First-principles data

- Bi3Ga4Sb in I4mm, in the In4Bi3Sb lattice: GGA-PBEsol (remark: doubtful) density of states N(E) averaged over approximately EF ± 0.2 eV 0.367 states/eV per atom
- In2CaTe4 in I422, (001) biaxial strain, ε = -3%: HSEsol computed lowest direct bandgap 1.562 eV
- CoAg8 in I4/mmm: GGA-PBEsol (remark: not the ground state) lowest q = 0 optical phonon frequency ν_opt (minus sign if imaginary) 87.32 cm^-1
- AgWSr2O6 in C2/m: r²SCAN density of states N(E) averaged over approximately EF ± 0.2 eV 0.296 states/eV per atom